DFT results

- orthorhombic Pd3Ti2 (Cmcm): r2SCAN meta-GGA energy of formation -0.63 eV/atom
- monoclinic CoGePtSi (P21/m): r2SCAN meta-GGA volume 13.9 Å³/atom
- rhombohedral Mo6NiS8 (R-3): DFT (PBEsol) energy of formation -0.68 eV/atom
- ZrWO5 (Pmm2), at 20 GPa: DFT (PBEsol) calculated band gap 0.62 eV